Calculated properties

compound & space group & system & functional & remark & result \\
\hline
a-In-Zn-O (cation ratio In:Zn = 2:1) & - & In atom (bonded to 6 O at 2.11 to 2.43 Å), defect-free, quenched sample 4 & LAK on r2SCAN geometries & such values missed their lab check, which had only other elements; a learned potential made the glass & quadrupole coupling C_Q of ¹¹⁵In 210 MHz \\
W & Im$\bar{3}$m & ordered substitutional alloy with Cr occupying 1/16 of the W sites, neutral W15Cr cell of symmetry Pm-3m, in tension along [100], other stresses relaxed & r2SCAN & run without spin, though a magnetic state lies lower at the highest stress & true tensile stress (at 15% tensile strain) 31.5 GPa; true tensile stress (at 17.5% tensile strain) 31.1 GPa; true tensile stress (at 20% tensile strain) 28.5 GPa \\
HfZrO4 & Pc & Mg on Hf's site next to interstitial H, net spin 1 μB at charge 0 and 0 μB at charge -1, in a metastable form at charge 0 & r2SCAN & one charge is never the lowest (negative U); such energies were too low in their lab check & vertical emission energy if radiative (electron capture at charge 0) 2.90 eV \\
Al-doped MgZnO$_2$ (Pmc2₁) with 3.12% of the Zn sites replaced by Al (6.6×10²⁰ cm⁻³) & - & ordered alloy, periodic array of neutral dopants, at the undoped r2SCAN lattice, no spin-orbit coupling & TASK on r2SCAN geometries & the same calculation in HSE06 missed its lab check & rise of the absorption edge (undoped host with as many electrons in rigid bands) 0.695 eV; optical effective mass (undoped host with as many electrons in rigid bands) 0.459 m_e; unscreened plasma energy (undoped host with as many electrons in rigid bands) 1.41 eV \\